orthorhombic Ta2Nb2Pt5 in No. 71 was studied in r2SCAN meta-GGA, where its average DOS within approximately ±0.4 eV of the Fermi level equals 0.871 states/eV per atom and its mixing energy relative to Ta4Pt5 and Nb4Pt5 in the I4/mmm structure equals -1.547 meV per atom. Ta(V) in 1T-vanadium(IV) selenide (1 in every 9 substituted) was studied in rVV10, where its average DOS within approximately ±0.4 eV of the Fermi level equals 0.692 states/eV per atom, its spin polarisation near the Fermi level equals 34.20 %, its net spin magnetic moment per cell equals 7.345 Bohr magnetons and its maximum atom-resolved spin moment equals 0.973 Bohr magnetons. Within DFT-LDA, neutral H(i) in tetragonal Ti3Cu2Al in No. 123 (supercell of 24 atoms) is found to have an average DOS within approximately ±0.4 eV of the Fermi level of 1.001 states/eV per atom. Within rev-vdW-DF2, trigonal TaPtSSe3 in No. 156 is found to have an average DOS within approximately ±0.4 eV of the Fermi level of 0.338 states/eV per atom.